Simulation summary

crystal	functional	result
RuO(OH)(ads) → RuO2(ads) + H(ads) on the Ru(10-11) surface	rev-vdW-DF2	O-H distance in the transition state (breaking bond) 1.38 Å; magnitude of the transition state's imaginary frequency (rigid slab) 1372 cm-1; net Bader charge on the adsorbate in the transition state -1.02 e; zero-point correction to the forward barrier -0.21 eV
the reaction CH3C(CH3)OH* → CH3C(CH3)O* + H* on Rh(111)	rev-vdW-DF2	O-H distance in the transition state (breaking bond) 1.50 Å; magnitude of the transition state's imaginary frequency (rigid slab) 851 cm-1; net Bader charge on the adsorbate in the transition state -0.21 e; zero-point correction to the forward barrier -0.21 eV
CH2OH* dissociation to HCHO* + H* on the CoSi(100) surface exposing both Co and Si	rev-vdW-DF2	O-H distance in the transition state (breaking bond) 1.34 Å; magnitude of the transition state's imaginary frequency (rigid slab) 1177 cm-1; net Bader charge on the adsorbate in the transition state -0.71 e; zero-point correction to the forward barrier -0.22 eV
the reaction CH2OH* → HCHO* + H* on Al/Rh-terminated RhAl(110)	rev-vdW-DF2	O-H distance in the transition state (breaking bond) 1.36 Å; magnitude of the transition state's imaginary frequency (rigid slab) 1074 cm-1; net Bader charge on the adsorbate in the transition state -0.69 e; zero-point correction to the forward barrier -0.19 eV
decomposition of the OH adsorbate to H and O adatoms on aluminum-terminated RuAl(100)	rev-vdW-DF2	O-H distance in the transition state (breaking bond) 1.38 Å; magnitude of the transition state's imaginary frequency (rigid slab) 1240 cm-1; net Bader charge on the adsorbate in the transition state -1.48 e; zero-point correction to the forward barrier -0.17 eV
HCOOH + F → HCOO + HF reaction with all species adsorbed on Mo(321)	rev-vdW-DF2	O-H distance in the transition state (breaking bond) 1.25 Å; H-F distance in the transition state (forming bond) 1.15 Å; magnitude of the transition state's imaginary frequency (rigid slab) 404 cm-1; net Bader charge on the adsorbate in the transition state -1.49 e; zero-point correction to the forward barrier -0.12 eV
CHOH* dissociation to HCO* + H* on the CoSi2(110) surface exposing both Co and Si	rev-vdW-DF2	O-H distance in the transition state (breaking bond) 1.31 Å; magnitude of the transition state's imaginary frequency (rigid slab) 1277 cm-1; net Bader charge on the adsorbate in the transition state -1.35 e; zero-point correction to the forward barrier -0.19 eV
H2O(ads) → OH(ads) + H(ads) on the Ni(111) surface	rev-vdW-DF2	O-H distance in the transition state (breaking bond) 1.53 Å; magnitude of the transition state's imaginary frequency (rigid slab) 862 cm-1; net Bader charge on the adsorbate in the transition state -0.39 e; zero-point correction to the forward barrier -0.20 eV